Calculated properties

Task: estimate the MGGAC result for Al7 As4 In1 P4 [Pm, No. 6].
Answer: calculated largest energy gap near the Fermi level 2.522 eV and calculated ε(lowest unoccupied) − ε(highest occupied) 2.522 eV

Task: estimate the LAK result for a neutral Mg-on-Pd antisite (Mg_Pd) (site 1 of 3) in Mg2 Pd3 Sn2 [R3m, No. 160] (28-atom host supercell, chemical potentials taken from the elemental phases) (remark: doubtful: it includes the strain energy of another functional's geometry).
Answer: formation energy E_f 1.96 eV

Task: estimate the r²SCAN+rVV10 result for Zn substituting for Si in CaCo2SiGe [I4mm] (1 in 5).
Answer: substitution energy 1.82 eV

Q: What does DFT-r2SCAN give for a (10-11) slab of Co2 Ir3 [R-3m, No. 166] (6.9 Å thin film)?
A: The surface energy σ is 2.72 J/m^2.

Task: estimate the DFT-HSE06 result for Ru4 Sc1 Ta2 V1 [P4/mmm, No. 123].
Answer: calculated electronic band gap 0.00 eV

Q: What does SOGGA give for the (100) surface of V3C [Pnma] (8.2 Å film) (remark: doubtful: it includes the strain energy of another functional's geometry)?
A: The surface energy σ is 3.83 J/m^2.

Q: What does optB88-vdW give for a (100) slab of Ga1 Ni4 Ta1 [C2/m, No. 12] (8.5 Å thin film) (remark: doubtful: it includes the strain energy of another functional's geometry)?
A: The surface energy σ is 2.08 J/m^2.

Task: estimate the DFT-PBEsol result for a (010) film of Ag2Cu2TeO6 (about 9 Å thick (on the ordered crystal's own axes), with Co for the outermost Cu).
Answer: net magnetization 0.36 μ_B/atom

Task: estimate the DD-r²SCANH result for Cd1 S7 Se1 Zn7 [P3m1, No. 156].
Answer: calculated largest energy gap near the Fermi level 2.357 eV and calculated ε(lowest unoccupied) − ε(highest occupied) 2.357 eV

Q: What does HSE12s give for Te substituting for As in a sheet of AsP3 (1 in 12)?
A: The calculated largest energy gap near the Fermi level is 1.314 eV, the calculated ε(lowest unoccupied) − ε(highest occupied) is 1.314 eV, the net μ_spin per cell is 1 μB and the maximum site-projected spin moment is 0.352 μB.

Q: What does DFT-r2SCAN give for LaYMg4Cd2 [P4/mmm]?
A: The DOS within ~0.4 eV of E_F is 0.399 states/eV per atom, the Hill shear modulus is 28.13 GPa, the modulus of elasticity (Hill average) is 69.90 GPa, the elastic modulus C11 is 88.12 GPa, the elastic modulus C12 is 16.75 GPa and the elastic modulus C13 is 31.61 GPa.

Q: What does DFT-r2SCAN give for a (110) slab of Mo1 V1 [Fd-3m, No. 227] (8.6 Å thin film)?
A: The surface energy σ is 2.89 J/m^2.

Task: estimate the DFT-PBEsol result for Co1 Ni1 Ru2 [P-6m2, No. 187].
Answer: ΔE_f 0.14 eV atom⁻¹

Task: estimate the optPBE-vdW result for a (100) slab of Hf1 S4 Sr2 [Pbam, No. 55] (10.9 Å thin film).
Answer: valence band maximum below the vacuum level 5.33 eV

Task: estimate the DFT-PBEsol result for Ag at the Fe position (Ag_Fe) in Fe1 La2 Li1 O6 [R-3, No. 148] (sublattice concentration 1/4) (remark: not the ground state).
Answer: net μ_spin per cell 9 μB and maximum site-projected spin moment 2.229 μB

Task: estimate the DFT-PBEsol result for In5 Ni1 Y3 [P-62m, No. 189].
Answer: elastic modulus C33 115.6 GPa, elastic modulus C44 67.52 GPa, ν_H 0.239, longitudinal wave velocity of the polycrystalline aggregate 4.400 km s⁻¹, aggregate shear-wave velocity V_S 2.576 km s⁻¹ and Debye temperature (elastic) 300.2 K